First-principles data

At the r2SCAN ΔSCF level, a random atom in amorphous InGaZnO4 of low density (5.53 g/cm³) (defect-free) (remark: not checked against measurements; a learned potential made the glass) shows a mean core-level binding-energy shift ΔE_B of O 1s (4 sites bonded to 1 Ga and 3 Zn, zero at the O average of the defect-free film) of 0.18 eV, a mean core-level binding-energy shift ΔE_B of O 1s (4 sites bonded to 2 In and 1 Ga, zero at the O average of the defect-free film) of -0.09 eV, an avg. ΔBE(O 1s) (5 sites bonded to 2 In + 1 Ga + 1 Zn, vs. mean O BE of the defect-free film) of 0.17 eV, a mean core-level binding-energy shift ΔE_B of O 1s (5 sites bonded to 2 In and 2 Zn, zero at the O average of the defect-free film) of -0.24 eV, an O 1s ⟨ΔE_b⟩ over the 4 sites with bonds to 4 In (zero at the mean O binding energy of the film without defects) of -0.11 eV and a mean core-level binding-energy shift ΔE_B of O 1s (6 sites bonded to 1 In and 2 Ga, zero at the O average of the defect-free film) of 0.13 eV.